DFT results

- Yb-Mg-Tl compound YbMgTl2 (Fm-3m): r2SCAN Yb 5d partial density of states at the Fermi level per eV per Yb atom 0.16, Yb 4f partial density of states at the Fermi level per eV per Yb atom 0.41, Tl 6s partial density of states at the Fermi level per eV per Tl atom 0.064, Tl 6p partial density of states at the Fermi level per eV per Tl atom 0.18
- cobalt gallium germanide (Co3Ga2Ge) (Cmmm): r2SCAN Co 3d partial density of states at the Fermi level per eV per Co atom 0.45, Ga 4s partial density of states at the Fermi level per eV per Ga atom 0.032, Ga 4p partial density of states at the Fermi level per eV per Ga atom 0.14, Ge 4s partial density of states at the Fermi level per eV per Ge atom 0.040, Ge 4p partial density of states at the Fermi level per eV per Ge atom 0.15
- Sr-Pd-Pt-Ga compound Sr2PdPt3Ga4 (P-4m2): r2SCAN Sr 4d partial density of states at the Fermi level per eV per Sr atom 0.39, Pd 4d partial density of states at the Fermi level per eV per Pd atom 0.29, Pt 5d partial density of states at the Fermi level per eV per Pt atom 0.30, Ga 4s partial density of states at the Fermi level per eV per Ga atom 0.073, Ga 4p partial density of states at the Fermi level per eV per Ga atom 0.48
- CsRbReS4 (P21/m): r2SCAN+rVV10 Re 5d partial density of states at the Fermi level per eV per Re atom 1.46, S 3p partial density of states at the Fermi level per eV per S atom 0.44
- Y8CSe3S4 (R-3m): r2SCAN Y 4d partial density of states at the Fermi level per eV per Y atom 0.68, C 2p partial density of states at the Fermi level per eV per C atom 0.078, Se 4p partial density of states at the Fermi level per eV per Se atom 0.078, S 3p partial density of states at the Fermi level per eV per S atom 0.073
- Ba2Pd4Ge3As (P-4m2): r2SCAN Ba 5d partial density of states at the Fermi level per eV per Ba atom 0.46, Pd 4d partial density of states at the Fermi level per eV per Pd atom 0.28, Ge 4s partial density of states at the Fermi level per eV per Ge atom 0.041, Ge 4p partial density of states at the Fermi level per eV per Ge atom 0.68, As 4s partial density of states at the Fermi level per eV per As atom 0.019, As 4p partial density of states at the Fermi level per eV per As atom 0.30
- ordered LaPt2Sb1.5As0.5 (P-4m2): r2SCAN La 5d partial density of states at the Fermi level per eV per La atom 0.36, La 4f partial density of states at the Fermi level per eV per La atom 0.085, Pt 5d partial density of states at the Fermi level per eV per Pt atom 0.21, Sb 5s partial density of states at the Fermi level per eV per Sb atom 0.025, Sb 5p partial density of states at the Fermi level per eV per Sb atom 0.23, As 4s partial density of states at the Fermi level per eV per As atom 0.026
- Ba-Au-Zn compound Ba3Au2Zn2 (Immm): r2SCAN Ba 5d partial density of states at the Fermi level per eV per Ba atom 0.91, Au 5d partial density of states at the Fermi level per eV per Au atom 0.037, Zn 3d partial density of states at the Fermi level per eV per Zn atom 0.005
- Zr-Ru-Cu compound Zr3RuCu (Cmcm): r2SCAN Zr 4d partial density of states at the Fermi level per eV per Zr atom 0.94, Ru 4d partial density of states at the Fermi level per eV per Ru atom 0.38, Cu 3d partial density of states at the Fermi level per eV per Cu atom 0.19
- Mg5AgAl (C2/c): r2SCAN Ag 4d partial density of states at the Fermi level per eV per Ag atom 0.039, Al 3p partial density of states at the Fermi level per eV per Al atom 0.42
- Y-Ni-Zn compound YNi2Zn (P63/mmc): r2SCAN Y 4d partial density of states at the Fermi level per eV per Y atom 0.67, Ni 3d partial density of states at the Fermi level per eV per Ni atom 0.41, Zn 3d partial density of states at the Fermi level per eV per Zn atom 0.018
- CaMgPdGe2 (I-4m2): r2SCAN Ca 3d partial density of states at the Fermi level per eV per Ca atom 0.20, Pd 4d partial density of states at the Fermi level per eV per Pd atom 0.24, Ge 4s partial density of states at the Fermi level per eV per Ge atom 0.027, Ge 4p partial density of states at the Fermi level per eV per Ge atom 0.35
- Mg-Pd-Cu compound Mg4PdCu3 (P4/mmm): r2SCAN Pd 4d partial density of states at the Fermi level per eV per Pd atom 0.13, Cu 3d partial density of states at the Fermi level per eV per Cu atom 0.058
- Mg-Ga-Al compound MgGa4Al (P-6m2): r2SCAN Ga 4s partial density of states at the Fermi level per eV per Ga atom 0.068, Ga 4p partial density of states at the Fermi level per eV per Ga atom 0.25, Al 3p partial density of states at the Fermi level per eV per Al atom 0.15
- copper gallium oxide (CuGaO2) (I-42d): r2SCAN Cu 3d partial density of states at the Fermi level per eV per Cu atom 0.57, Ga 4s partial density of states at the Fermi level per eV per Ga atom 0.005, Ga 4p partial density of states at the Fermi level per eV per Ga atom 0.008, O 2p partial density of states at the Fermi level per eV per O atom 0.055
- silver telluride (Ag2Te) (P212121): r2SCAN Ag 4d partial density of states at the Fermi level per eV per Ag atom 0.004, Te 5s partial density of states at the Fermi level per eV per Te atom 0.001, Te 5p partial density of states at the Fermi level per eV per Te atom 0.028
- Sc2GeSe (R-3m): r2SCAN Sc 3d partial density of states at the Fermi level per eV per Sc atom 0.19, Ge 4s partial density of states at the Fermi level per eV per Ge atom 0.00, Ge 4p partial density of states at the Fermi level per eV per Ge atom 0.14, Se 4p partial density of states at the Fermi level per eV per Se atom 0.043
- Y-Sc-Zn compound Y2ScZn3 (P-3m1): r2SCAN Y 4d partial density of states at the Fermi level per eV per Y atom 1.25, Sc 3d partial density of states at the Fermi level per eV per Sc atom 1.33, Zn 3d partial density of states at the Fermi level per eV per Zn atom 0.020
- Ca2Mg5Au3 (Cmc21): r2SCAN Ca 3d partial density of states at the Fermi level per eV per Ca atom 0.58, Au 5d partial density of states at the Fermi level per eV per Au atom 0.041
- ZrIrIn5 (P4/mmm): r2SCAN Zr 4d partial density of states at the Fermi level per eV per Zr atom 0.96, Ir 5d partial density of states at the Fermi level per eV per Ir atom 0.36, In 5s partial density of states at the Fermi level per eV per In atom 0.075, In 5p partial density of states at the Fermi level per eV per In atom 0.21
- Fe6Ge2P (P-62m): r2SCAN Fe 3d partial density of states at the Fermi level per eV per Fe atom 0.61, Ge 4s partial density of states at the Fermi level per eV per Ge atom 0.044, Ge 4p partial density of states at the Fermi level per eV per Ge atom 0.20, P 3p partial density of states at the Fermi level per eV per P atom 0.17
- palladium silver telluride (Pd8AgTe2) (Cm): r2SCAN Pd 4d partial density of states at the Fermi level per eV per Pd atom 0.41, Ag 4d partial density of states at the Fermi level per eV per Ag atom 0.075, Te 5s partial density of states at the Fermi level per eV per Te atom 0.087, Te 5p partial density of states at the Fermi level per eV per Te atom 0.54
- Zr-Au-Al compound Zr3Au2Al7 (R-3m): r2SCAN Zr 4d partial density of states at the Fermi level per eV per Zr atom 0.75, Au 5d partial density of states at the Fermi level per eV per Au atom 0.067, Al 3p partial density of states at the Fermi level per eV per Al atom 0.092
- BaCaCu2As2 (P-3m1): r2SCAN Ba 5d partial density of states at the Fermi level per eV per Ba atom 0.25, Ca 3d partial density of states at the Fermi level per eV per Ca atom 0.016, Cu 3d partial density of states at the Fermi level per eV per Cu atom 0.018, As 4s partial density of states at the Fermi level per eV per As atom 0.001, As 4p partial density of states at the Fermi level per eV per As atom 0.039